Task: estimate the HSE06 result for a (010) slab of monoclinic Al1 Ge1 P1 Sr2 (P2<sub>1</sub>/m) (4.2 Å thin film).
Answer: electron affinity (EA) 1.84 eV